rev-vdW-DF2 gives P on Se's site in free-standing monolayer 1T-HfSe2 (remark: such values missed their lab check) an ε(-/+) − E_v of -0.21 eV, an E_c − ε(-/+) of 0.78 eV and a (+1/-1) charge transition level relative to the vacuum level of -5.91 eV.